HSEsol+SOC run on hexagonal lanthanum cadmium copper silicide (La₂CdCuSi₂) in No. 187 finished: density of states within about 0.2 eV of the Fermi level = 0.547 states/eV per atom
r2SCAN+D3(BJ) run on 2H-tantalum disulfide, +1.5% (0001) biaxial strain finished: density of states within about 0.2 eV of the Fermi level = 0.804 states/eV per atom, energy relative to the unstrained cell = 7.338 meV/atom, mean in-plane stress, positive in tension = 4.011 GPa
WC run on tetragonal lanthanum platinum germanide (LaPtGe₃) in No. 107 finished: density of states within about 0.2 eV of the Fermi level = 0.284 states/eV per atom
LDA run on NiAs-type NbS in P63/mmc, -2% uniaxial strain along [1-100] finished: density of states within about 0.2 eV of the Fermi level = 0.617 states/eV per atom, mean Fermi velocity = 5.387 10⁵ m/s, energy relative to the unstrained cell = 3.638 meV/atom, uniaxial stress, positive in tension = -4.098 GPa
vdW-DF2 run on BaPt3P in P4mm, on the lattice of SrPt3P finished: density of states within about 0.2 eV of the Fermi level = 0.605 states/eV per atom
HSE12s run on tetragonal intermetallic ScAuAg in No. 107, uniaxial strain ∥ [110]: -2% finished: density of states within about 0.2 eV of the Fermi level = 0.283 states/eV per atom, mean Fermi velocity = 6.682 10⁵ m/s, energy relative to the unstrained cell = 4.591 meV/atom, uniaxial stress, positive in tension = -4.006 GPa
r2SCAN+SOC run on tetragonal intermetallic LuTi₂Mn₃ in No. 123 (remark: doubtful) finished: density of states within about 0.2 eV of the Fermi level = 0.889 states/eV per atom, largest spin moment on one atom = 2.603 μB, largest orbital moment on one atom, in size = 0.008 μB
HSE12s run on tetragonal calcium nickel nitride in No. 131 finished: density of states within about 0.2 eV of the Fermi level = 0.409 states/eV per atom
LDA run on TiRh2Ge2 in I4/mmm, +3% biaxial strain in the (001) plane finished: density of states within about 0.2 eV of the Fermi level = 0.753 states/eV per atom
LDA run on trigonal intermetallic Pt₃Pd₂Cu in No. 164 finished: density of states within about 0.2 eV of the Fermi level = 1.572 states/eV per atom
MS1 run on tetragonal intermetallic BaZnIn₃ in No. 107 finished: density of states within about 0.2 eV of the Fermi level = 0.364 states/eV per atom
PBEsol run on rhombohedral intermetallic LaPdCuZn in No. 160, (112̄0) biaxial strain, ε∥ = -3.6%, ε⊥ = 0 finished: density of states within about 0.2 eV of the Fermi level = 0.551 states/eV per atom, mean Fermi velocity = 5.016 10⁵ m/s, mean in-plane stress, positive in tension = -7.901 GPa